| formula | method | remark | result |
|---|---|---|---|
| Ti(NH3)I* → Ti(NH2)(HI)* on N/Ti-terminated TiN(100) | harmonic transition-state theory on rev-vdW-DF2 | this method missed its lab check on barriers; the barrier may be too low, as DFT didn't follow the whole path | log10 of the forward rate constant in s⁻¹ (200 °C) -8.4; log10 of the forward rate constant in s⁻¹ (300 °C) -4.5; log10 of the forward rate constant in s⁻¹ (400 °C) -1.8; log10 of the backward rate constant in s⁻¹ (300 °C) 5.1 |
| gas-phase electron-impact dissociative ionization NbO(NH2) + e⁻ → NH2⁺ + NbO + 2e⁻ | PBE0-D3(BJ)//ωB97X-D3(BJ) | not checked against measurements | thermochemical threshold energy at 0 K 14.60 eV |